Simulation summary

| Crystal | System | Method | Remark | Initial-state Ga 1s core-level binding energy shift relative to the Ga average in the defect-free film [eV] | Initial-state contribution to the Ga 1s binding energy shift, referenced to the same atom with no defect present [eV] |
|---|---|---|---|---|---|
| low-density a-InGaZnO4 (ρ = 5.53 g/cm³) | Ga atom (bonded to 4 O; 2.90 Å from the defect) at an O vacancy (charge 0; the missing O was bonded to 2 Ga and 2 Zn; nearest metals Ga at 1.2 Å, Zn at 1.8 Å, Zn at 1.9 Å, Ga at 2.6 Å and Ga at 2.9 Å) | r2SCAN | not checked against measurements; a learned potential made the glass; with the core hole its sign may differ | 0.38 | 0.07 |